| formula | symmetry | system | theory | remark | result |
|---|---|---|---|---|---|
| PtTaNbTe6 | Cm | - | r²SCAN+rVV10 | - | bulk elastic modulus 33 GPa |
| Ca2In8Ga | P4/mmm | neutral In vacancy (site 2 of 3), 33-atom cell, from the pure elements | MACE-MPA-0 (machine-learned potential) | - | defect formation energy 0.78 eV |
| Mn2FeGe | - | (110)-oriented slab, approx. thickness 8 Å, Re instead of the outermost Mn | DFT-PBEsol | doubtful | average nearest-neighbor distance 2.412 Å; out-of-plane distance between the outermost atoms 7.175 Å; shortest interatomic distance between a substituted site and the remainder of the film 2.391 Å |
| V3Mn2Al2 | R-3m | v(V) (q = 0) defect (4-fold site), 28-site supercell | DFT-r2SCAN | doubtful | average DOS within approximately ±0.4 eV of the Fermi level 0.580 states/eV per atom; maximum local spin moment 3.343 μB |
| Sr2Ag2ZrS5 (010) | C2/m | slab thickness = 7.7 Å | optB88-vdW | - | calculated lowest direct bandgap 1.877 eV |
| HfTa2SiGe | Pmc2_1 | - | DFT-PBEsol | - | average volume per atom 16.4 Å³ per atom |
| YV2Al4 | I4/mmm | v(V) (q = 0) defect, 28-site supercell | DFT-PBEsol | doubtful | average DOS within approximately ±0.4 eV of the Fermi level 0.732 states/eV per atom; electron spin polarization in an energy window around EF -4.25 %; net spin magnetic moment per cell 3.195 μB; maximum local spin moment 1.135 μB |
| Pb2CdSSe2 (100) | I4mm | slab thickness = 8.4 Å | DFT-HSE06 | - | specific surface energy 0.17 J/m^2 |
| Ta12Cr (10-11) | R-3m | slab thickness = 13.8 Å | DFT-r2SCAN | - | specific surface energy 2.60 J/m^2 |
| ZnSi3O7 | Cc | B substituting for Si (site 2 of 3), 1 in 12 | DFT-PBEsol | doubtful: the moment doesn't fit the electron count, so bands are partly filled on this k-mesh | net spin magnetic moment per cell 0.869 μB; maximum local spin moment 0.089 μB |
| Hf2MoPt | Fm-3m | Zn substituting for Pt, 1 in 8 | DFT-PBEsol | - | average DOS within approximately ±0.4 eV of the Fermi level 0.443 states/eV per atom |
| Hf2ZrN | Pnna | - | DFT-PBEsol | - | average DOS within approximately ±0.4 eV of the Fermi level 0.643 states/eV per atom |
| Cd5ZnTe6 | I222 | Se(Te) defect (next to 3 Cd and 1 Zn), sublattice concentration 1/12 | DFT-HSE06 | - | calculated width of the largest electronic gap close to EF 0.968 eV; calculated energy gap between occupied and unoccupied states 0.968 eV |
| TiMoSi | Pnma | - | vdW-DF2 | - | average DOS within approximately ±0.4 eV of the Fermi level 0.544 states/eV per atom |
| ZrS2Br2 | - | atomically thin sheet | r²SCAN+D3(BJ)-ATM | - | E_vac − E_VBM 6.43 eV |
| Mg3CdSe4 | P-43m | - | DFT-r2SCAN | - | average volume per atom 26.9 Å³ per atom |